Simulation summary

GaAl2P2Sb (Cm), (010) surface, 4.0 Å film by GGA-PBEsol -> calculated band gap 1.8 eV
Zr2ZnAl(010) (#38), film 5.0 angstroms in thickness by GGA-PBEsol -> density of states within about 0.2 eV of the Fermi level 1.231 states/eV per atom
AcCuF6(11-20) (#166), film 10.7 angstroms in thickness by vdW-DF2 -> ionization energy 9.0 eV
La2Pd2Cu (Immm), neutral Cu vacancy, 40-atom cell by r2SCAN+SOC -> density of states within about 0.4 eV of the Fermi level 0.732 states/eV per atom
Cr2FeAl (#216) by GGA-PBEsol (remark: doubtful) -> magnetic moment 0.3 μB per atom
CoNi4 (#166), neutral vacant Co site (VCo), 35-atom supercell by r²SCAN -> density of states within about 0.4 eV of the Fermi level 1.108 states/eV per atom, spin polarisation near the Fermi level -74.39 %, net spin moment of the cell 31.09 μB, largest spin moment on one atom 1.957 μB
ScHf2NiCu2Al3 (Amm2) by MACE-MPA-0 (machine-learned potential) (remark: without LO-TO splitting) -> highest zone-center phonon 319 cm⁻¹
Mg2Ag3In (#65) by HSEsol -> calculated band gap 0.0 eV
Ru5Rh(11-20) (#187), film 4.0 angstroms in thickness by PET-MAD-S 1.6 (machine-learned potential) -> surface energy 3.2 J/m²
IrCo3 (P-6m2) by GGA-PBEsol -> lattice constant a 2.578 Å, lattice constant c 16.14 Å, density 13.19 g/cm³, mean distance to the nearest neighbour 2.482 Å, shortest distance between two atoms 2.428 Å
Y3Cu4Si2 (#12) by MS1 -> calculated band gap 0.0 eV
TaNbW2(110) (#225), film 9.1 angstroms in thickness by r2SCAN+SOC -> work function 4.8 eV